## RuCl₄ + HI → RuCl₃I + HCl (gas-phase protonolysis)
ωB97X-D3(BJ) results
H-I distance (reacting bond in the second reactant): 1.61 Å
H-I Mayer bond order (reacting bond in the second reactant): 0.99